Computed values

Crystal, System, Method, Remark, Result
gaseous BMe2(NH3)⁻, "singlet, in loosely held pieces, anion of: amminedimethylboron", ωB97X-D3(BJ), the ion is at best metastable, shortest B-C distance 1.607 Å; B-N distance 3.591 Å
gaseous B(CF3)2⁺, "singlet, rearranged, cation of: bis(trifluoromethyl)boron", ωB97X-D3(BJ), -, shortest B-C distance 1.718 Å